Simulation summary

the surface dissociation step RuHF4* + * → RuF4* + H* on Al/Ru-terminated RuAl(110) was studied in harmonic transition-state theory on r2SCAN+rVV10//rev-vdW-DF2 (remark: the same calculation in rev-vdW-DF2 missed its lab check on barriers; the energy of spin polarization is rev-vdW-DF2's; the slab's lower magnetic state isn't used), where its log10 of the backward rate constant in s⁻¹ (300 °C, per site at unit coverages) equals 6.0.
the surface reaction N2O* → NO* + N* over Mo(110) in the presence of 2.3 adsorbed acac groups per nm² (1.75 nm² cell, acac: acetylacetonate) was studied in harmonic transition-state theory on r2SCAN+rVV10//rev-vdW-DF2 (remark: the same calculation in rev-vdW-DF2 missed its lab check on clean surfaces' barriers; the layer has a lower arrangement that the search missed; the barrier may be too high, as the path starts above the reactants' lowest state; the layer rearranges into a higher form than its reference, and a lower one may exist), where its log10 of the backward rate constant in s⁻¹ (300 °C, per site at unit coverages) equals -13.1 and its log10 of the reaction probability per collision from the gas (300 °C, if the layer doesn't block it) equals 0.0.
Within LAK on r2SCAN geometries, an O atom (neighbours Ga at 1.79 Å (which has 3 O), In at 2.08 Å (5 O), In at 2.13 Å (6 O); 3.31 Å from the defect) at an O vacancy holding one H (charge 0; as H on metal; the missing O was bonded to 1 In, 1 Ga and 2 Zn; nearest metals Ga at 2.0 Å, In at 2.1 Å, Zn at 2.1 Å, Ga at 2.9 Å and Zn at 3.3 Å) in amorphous InGaZnO4 cooled from the melt at 3 K/ps (remark: a learned potential made the glass; this form is never the stable one in HSE06) is found to have a net s spin on the atom (in its PAW sphere) of 0.004 electrons and a net p spin on the atom (in its PAW sphere) of 0.052 electrons.
An O atom (bonded to 4 In; 3.72 Å from the defect) at an O vacancy (charge +2; the missing O was bonded to 1 In, 1 Ga and 1 Zn; nearest metals Zn at 1.8 Å, Ga at 2.0 Å, In at 2.6 Å, In at 3.3 Å and In at 3.4 Å) in amorphous InGaZnO_x (In/Ga/Zn molar ratio 3/1/2) was studied in HSE06 on r2SCAN geometries (remark: such values missed their lab check; a learned potential made the glass; the structure isn't a minimum in HSE06), where its quadrupole coupling C_Q of ¹⁷O equals 5.35 MHz.
The complex formed by Hf incorporated on the Al sublattice and La incorporated on the Al sublattice in sapphire (aluminium oxide) (ground-state configuration in each charge state) was studied in DFT-r2SCAN (remark: the supercell may bias an open shell's anisotropy; not checked against measurements), where its slope of the formation energy with tensile biaxial strain in the (001) plane (charge -1, Fermi level at the valence band top) equals -1022 meV/%, its slope of the formation energy with tensile strain under uniaxial stress along [100] (charge -1, Fermi level at the valence band top, minimum over orientations) equals -401 meV/% and its slope of the formation energy with tensile strain under uniaxial stress along [100] (charge -1, Fermi level at the valence band top, maximum over orientations) equals -338 meV/%.
Within DFT-HSE06, the complex formed by P incorporated on the C sublattice and vanadium incorporated on the Si sublattice in 4H-silicon carbide (space group P6_3mc) (4H polytype, charge 0, spin 1, on the quasi-cubic site of C and the quasi-cubic site of Si, about C3v symmetry, nucleus: Si with 4 C at 1.84 to 1.90 Å, 3.17 Å from the atom with the most spin, mean of 6 alike) is found to have a net spin on the atom (in its Voronoi cell) of 0.005 electrons, a net s spin on the atom (in its PAW sphere) of 0.001 electrons and a net p spin on the atom (in its PAW sphere) of 0.002 electrons.
Hf incorporated on the Mg sublattice in rock-salt magnesia (charge +1, spin 1/2, about D4h symmetry, nucleus: O with 1 Hf at 2.08 Å and 5 Mg at 2.14 to 2.17 Å, 2.08 Å from the atom with the most spin, mean of 2 alike) was studied in DD-PBE0 on HSE06 geometries, where its isotropic ¹⁷O hyperfine coupling a equals 1.80 MHz, its axial ¹⁷O hyperfine coupling b (A∥ = a + 2b) equals -0.74 MHz, its quadrupole coupling eQVzz/h of ¹⁷O equals 0.76 MHz and its net spin on the atom (in its Voronoi cell) equals 0.005 electrons.
A surface Ti atom (bonded to 9 Ti, and to Cl of the adsorbate; level with the adsorbate-free surface's top heavy atom; one of 5 alike) beside the adsorbed product of the step MoCl5 → MoCl4* + Cl* on clean Ti(0001) (coverage = 0.84/nm2) was studied in RPBE ΔSCF on r2SCAN+rVV10 geometries (remark: its lab check passed, but had no case like this; the product may have lower forms), where its core-level Ti 2p3/2 binding energy (from the Fermi level, calibrated to one measured line) equals 453.69 eV and its core-level Ti 2p3/2 binding-energy shift (relative to the substrate's own line) equals -0.05 eV.
An O atom (bonded to 4 In; 3.80 Å from the defect) at interstitial H (charge -1; as H on metal; nearest metals Zn at 1.7 Å, In at 1.8 Å, Ga at 2.8 Å, In at 3.3 Å and In at 3.4 Å) in amorphous InGaZnO_x (In/Ga/Zn molar ratio 4/1/1) was studied in HSE06 on r2SCAN geometries (remark: such values missed their lab check; a learned potential made the glass; usually not the lowest form at this charge), where its quadrupole coupling C_Q of ¹⁷O equals -2.19 MHz.
Within r2SCAN + T-matrix and Boltzmann transport, the C interstitial in β-gallia (space group C2/m) (q = +4, defect density 1×10²⁰ cm⁻³, without phonon-carrier scattering) (remark: this method missed its lab check on dopants that give free carriers; the defect's scattering is probably a little low; the longest shear waves are probably too slow) is found to have a mean phonon-defect scattering rate from the force-constant change alone (1 THz) of 560 ns⁻¹.
the reaction H2O* → OH* + H* on Ru(0001) precovered with 0.6 cymene per nm² (1.59 nm² cell, cymene: p-cymene) was studied in r2SCAN+rVV10//rev-vdW-DF2 (remark: the same calculation in rev-vdW-DF2 missed its lab check on clean surfaces' barriers), where its activation barrier from the adsorbed reactant equals 0.66 eV and its reverse activation barrier from the separately adsorbed products equals 1.20 eV.
The reaction N2H4(g) → N2H3* + H* (dissociative adsorption; N2H3 goes to the Al atom and H to the N atom) at two bonded surface atoms (bare Al and bare N) on clean AlN(11-20) (1.07 nm² cell) was studied in r2SCAN+rVV10 (remark: not checked against measurements), where its adsorption energy before reaction (negative if bound) equals -2.56 eV, its reaction energy (from the separated reactants to the product) equals -2.07 eV and its reaction energy (from the separated reactants to the product, at the best site found) equals -2.52 eV.
Within PBEsol on rescaled r2SCAN geometries, a free-standing (010) slab, 1.24 nm thick, of titanium disilicide (TiSi2) (space group Fddd) (a < b < c, 18 atomic layers thick, both surfaces Si-terminated and cut 0.72 Å above the next Ti layer, ordered Cl adlayer of 4.9 atoms/nm² on the top surface) (remark: not checked against measurements) is found to have an adsorption energy per Cl atom (against ½ Cl2, negative if bound, without zero-point energy) of -2.44 eV.
The ligand transfer Cl* + Zn(C2H5)2 → C2H5* + ZnCl(C2H5), which hands C2H5 to a top Hf atom (originally bonded to 4 O and 3 Cl) on chlorinated monoclinic HfO2(-111), with 9.2 Cl per nm² (1.31 nm² cell) was studied in HSE06-D3(BJ)//r2SCAN+rVV10 (remark: not checked against measurements; a far lower form of the product probably exists; includes the strain of a crowded layer; the product has a lower form), where its reaction energy (from the separated reactants to the separated products) equals 0.87 eV.
Within rev-vdW-DF2, *Ir(CH2CHCH2)3 → *Ir(CH2CHCH2)2(CH2CCH2) + *H on CH2CHCH2*-precovered Ir(211), 2.2 CH2CHCH2* nm⁻² (cell cross-section 1.82 nm^2) is found to have a C-H distance in the transition state (breaking bond) of 1.71 Å, a magnitude of the transition state's imaginary frequency (rigid slab) of 546 cm-1, a net Bader charge on the adsorbate in the transition state of -0.54 e and a zero-point correction to the forward barrier of -0.13 eV.
A Ga atom (bonded to 4 O; 2.53 Å from the defect) at interstitial H (charge -1; as H on metal; nearest metals In at 1.7 Å, Ga at 2.5 Å, Ga at 3.1 Å, Ga at 3.1 Å and In at 3.2 Å) in amorphous InGaZnO_x (In/Ga/Zn molar ratio 1/2/1) was studied in DFT-r2SCAN (remark: such values missed their lab check; a learned potential made the glass; usually not the lowest form at this charge), where its quadrupole coupling C_Q of ⁷¹Ga equals -18.7 MHz and its field-gradient asymmetry η equals 0.38.
CNH(a) → NH(a) + C(a), NiAl(100), Al termination was studied in rev-vdW-DF2 (remark: not checked against measurements), where its reaction energy (each species adsorbed separately) equals -0.77 eV.
Within HSE06 on r2SCAN geometries, an O atom (bonded to 2 Ga and 1 Zn; 2.68 Å from the defect) at an O vacancy with two H 3.4 and 5.8 Å away (charge +2; as one H on metal and a hydroxyl; the missing O was bonded to 2 Ga and 1 Zn; the metals nearest to the vacant site are Ga at 1.7 Å, Ga at 2.0 Å, Zn at 2.2 Å, Ga at 3.3 Å and Zn at 3.4 Å) in amorphous Ga-Zn mixed oxide with a molar Ga-to-Zn ratio of 2:1 (remark: such values missed their lab check; a learned potential made the glass; includes a lasting rearrangement of the glass) is found to have a quadrupole coupling C_Q of ¹⁷O of -5.09 MHz.
the gas-phase dissociative ionization e⁻ + NiMe2(tmeda) → NiMe(tmeda)⁺ + CH3 + 2 e⁻ (tmeda: tetramethylethylenediamine) was studied in r2SCAN-D4//ωB97X-D3(BJ) (remark: not checked against measurements), where its thermochemical threshold energy at 0 K equals 7.30 eV.
Within DFT-r2SCAN, the complex formed by F incorporated on the O sublattice and Mg incorporated on the Si sublattice in low quartz (silicon dioxide) (spin-polarized, total moment 1 μB at charge state +2 and 0 μB at charge state +1) (remark: it has rearranged away from the named sites; the spin is unsure; one charge would lose its carrier to a band; this method missed its lab check) is found to have a transition level above valence band (+2/+1) of -0.26 eV and a transition level below conduction band (+2/+1) of 6.86 eV.
An O atom (neighbours Ga at 1.80 Å (which has 4 O), Ga at 1.86 Å (4 O), Zn at 2.05 Å (5 O); 3.01 Å from the defect) at an O vacancy (charge 0; the missing O was bonded to 1 In and 2 Ga; nearest metals Ga at 1.8 Å, In at 1.8 Å, Ga at 2.8 Å, Ga at 3.3 Å and Zn at 3.3 Å) in amorphous InGaZnO_x (In/Ga/Zn molar ratio 1/3/2) (broadening width 1 eV, energies corrected to reproduce the experimental peak in ZnO) was studied in LAK with a full core hole on r2SCAN geometries (remark: such values missed their lab check; a learned potential made the glass), where its onset of the O K-edge absorption (where the cross-section reaches 0.25 Mb) equals 531.55 eV, its centroid of the O K-edge absorption (over 528 to 548 eV) equals 539.14 eV, its peak energy of the O K-edge absorption (1st of 4 peaks) equals 534.5 eV, its peak energy of the O K-edge absorption (2nd of 4 peaks) equals 538.4 eV, its peak energy of the O K-edge absorption (3rd of 4 peaks) equals 540.7 eV and its peak energy of the O K-edge absorption (4th of 4 peaks) equals 545.7 eV.
Within DD-PBE0 on HSE06 geometries, the complex formed by W incorporated on the Hf sublattice and Y incorporated on the Zr sublattice in ordered Hf0.5Zr0.5O2 (space group Pc) (polar orthorhombic phase, Hf and Zr in alternate (001) planes, charge -1, spin 1, about C1 symmetry, nucleus: O with 1 W at 2.10 Å, 2 Zr at 2.15 to 2.30 Å and 1 Hf at 2.22 Å, 2.1 Å from the atom with the most spin) is found to have an isotropic ¹⁷O hyperfine coupling a of 1.26 MHz, an axial ¹⁷O hyperfine coupling b (A∥ = a + 2b) of 1.85 MHz and a net spin on the atom (in its Voronoi cell) of 0.060 electrons.
cuprous iodide (CuI) (space group F-43m) (under (111)[1-10] shear, all other stress components relaxed) was studied in DFT-r2SCAN, where its strain energy (at 42% shear strain) equals 135.2 meV/atom and its strain energy (at 43.8% shear strain) equals 143.3 meV/atom.
An O atom (bonded to 1 In and 2 Ga at 1.80 to 2.31 Å) in amorphous InGaZnO_x (In/Ga/Zn molar ratio 1/4/1) (defect-free, melt-quenched sample 6) was studied in LAK on r2SCAN geometries (remark: such values missed their lab check; a learned potential made the glass; the sign means little, as η is near 1), where its quadrupole coupling C_Q of ¹⁷O equals 4.97 MHz.
The Ag interstitial in ordered InAs0.25P0.75 (space group P-43m) (ordered alloy, under the most favorable growth conditions for the defect, Δμ_Ag = 0 eV relative to the elemental phase) was studied in r2SCAN+rVV10 with HSE06 band edges (remark: a lower state may be missing; not checked against measurements), where its formation energy with Fermi level at valence band top (charge +1) equals 0.60 eV and its formation energy with Fermi level in mid gap equals 1.17 eV.
a Si vacancy with added H near the interface of pseudomorphic Si0.75Ge0.25 on Si(001) (3.4 Å from interface 1 on the Si0.75Ge0.25 side) was studied in DFT-r2SCAN (remark: one site in one model; this method missed its lab check), where its Si-H bond length (charge state -1) equals 1.488 Å, its harmonic Si-H stretch wavenumber (charge state -1) equals 2138 cm-1, its anharmonic Si-H stretch wavenumber (charge state -1) equals 2045 cm-1, its harmonic Si-D stretch wavenumber (charge state -1) equals 1538 cm-1 and its anharmonic Si-D stretch wavenumber (charge state -1) equals 1490 cm-1.
Within LAK on r2SCAN geometries, an O atom (bonded to 3 In at 2.08 to 2.12 Å) in amorphous In-Zn oxide (In:Zn = 5:1) (defect-free, quenched sample 6) (remark: such values missed their lab check; a learned potential made the glass) is found to have a quadrupole coupling C_Q of ¹⁷O of 3.66 MHz.
Within RPBE//rev-vdW-DF2, the HfI2* + H* → HfI* + HI* step on the (100) surface of HfN with mixed Hf/N termination (remark: freeing the products takes more than this barrier; a reactant or product has no intact minimum) is found to have an activation barrier from the separately adsorbed reactants of 3.05 eV.
Within r2SCAN ΔSCF on r2SCAN+rVV10 geometries, a surface As atom (bonded to 3 In, and to Al of the adsorbate; 0.2 Å below the adsorbate-free surface's top heavy atom; one of 2 alike) beside the adsorbed product of the step AlMe3 → AlMe2* + Me* on bare InAs(110) (coverage 0.64 per nm²) (remark: its lab check passed, but had no case like this; its calibration, in a metal, may not carry over; the product may have lower forms) is found to have a core-level As 3d5/2 binding energy (from the vacuum level of the adsorbate-free surface, calibrated to one measured line) of 45.31 eV.
Si on Hf's site next to a vacancy of O in HfSiO4 (space group I41/amd) (charge +1, spin 1/2, about Cs symmetry, nucleus: Hf with 8 O at 2.10 to 2.28 Å, 3.65 Å from the atom with the most spin) was studied in r2SCAN on HSE06 geometries (remark: this charge is never the stable one; the isotropic part lacks core polarization), where its isotropic ¹⁷⁷Hf hyperfine coupling a equals 30.3 MHz and its axial ¹⁷⁷Hf hyperfine coupling b (A∥ = a + 2b) equals 2.20 MHz.
Within DFT-HSE06, an In vacancy close to the interface between Al2O3 and the In-terminated InP(001) surface (site 0.2 Å inside InP from interface 1, where the upper (001) face of InP, terminated by cations, meets Al2O3, with 3 O and 2 P nearest neighbours) (remark: one site in one model) is found to have a net spin moment (charge state -1) of 0.00 μB and a shortest distance across the vacancy, O-P (charge state -1) of 1.68 Å.
Within DFT-r2SCAN, an O atom (bonded to 2 In and 2 Zn; 3.62 Å from the defect) at interstitial H (charge +1; as a hydroxyl; nearest metals In at 2.6 Å, Zn at 2.6 Å, In at 2.7 Å, In at 2.7 Å and In at 3.0 Å) in amorphous In-Zn mixed oxide with a molar In-to-Zn ratio of 2:1 (remark: not checked against measurements; a learned potential made the glass; includes a lasting rearrangement of the glass; without the cell's charged background, about 0.2 eV higher per unit of positive charge; with the core hole its sign may differ) is found to have an initial-state O 1s binding-energy shift (relative to its element's mean in the defect-free film) of 0.58 eV and an initial-state O 1s binding-energy shift (relative to the same atom without the defect) of 0.07 eV.